According to HSE06 on r²SCAN geometries, an O atom (bonded to 3 Ga; 3.63 Å from the defect) at interstitial H (charge +1; as a hydroxyl; nearest metals Ga at 2.4 Å, Ga at 2.6 Å, Zn at 2.6 Å, Ga at 2.6 Å and Zn at 3.2 Å) in amorphous Ga-Zn-O with Ga:Zn = 2:1 (remark: such values missed their lab check; a learned potential made the glass; the sign means little, as η is near 1) has a C_Q(¹⁷O) of -4.81 MHz.